First-principles data

Formula, System, Functional, Remark, Nuclear quadrupole coupling constant C_Q of ⁶⁷Zn [MHz]
"InGaZnO₄ (amorphous, quench rate = 3 K/ps)", "Zn atom (bonded to 4 O at 1.90 to 2.17 Å), defect-free, quenched sample 5", r²SCAN with semicore states, such values missed their lab check; a learned potential made the glass, 27.5
In-Zn-O in the amorphous phase (In:Zn at. ratio 1:3), "Zn atom (bonded to 4 O at 1.98 to 2.05 Å), defect-free, quenched sample 1", HSE06 on r²SCAN geometries, such values missed their lab check; a learned potential made the glass, 21.7